Calculated properties

Task: estimate the PBEsol+SOC result for ordered NaAl$_{0.5}$In$_{0.5}$H$_4$ (space group #38) (remark: doubtful: it includes the strain energy of another functional's geometry).
Answer: alloy formation enthalpy from the Cmcm parent compounds NaInH$_4$ and NaAlH$_4$ 1.952 meV/atom